Calculated properties

crystal, system, theory, remark, "in-plane stress along the cell's 4.89 Å edge (of the equally strained bulk crystal, positive if tensile) [GPa]", "in-plane stress perpendicular to the cell's 4.89 Å edge (of the equally strained bulk crystal, positive if tensile) [GPa]", in-plane shear stress magnitude along the cell's 4.89 Å edge (of the equally strained bulk crystal) [GPa]
a free-standing (101) film of 8 cation layers cut from polar orthorhombic (Pca21) Hf0.5Zr0.5O2, "polar axis c, Hf and Zr in alternate planes, at -3% biaxial strain, bare", r2SCAN+rVV10, not checked against measurements, -13.33, -12.98, 0.07